According to DFT (LDA), monoclinic Sr₂ZnHgO₄ [P2/m] (remark: doubtful: it includes the strain energy of another functional's geometry) has a mixing energy relative to SrZnO₂ and SrHgO₂ in the R3̄m structure of 7.857 meV atom⁻¹.